Calculated properties

compound, case, theory, remark, mean H-P ICOHP (added H bonded to 1 P) [eV], mean H-P bond order ICOBI (added H bonded to 1 P)
"initially bare InP(110), after adsorbing 0.7 HCl per nm²", 1.47 nm² cell, r²SCAN+rVV10, from a provisional projection, -6.45, 0.96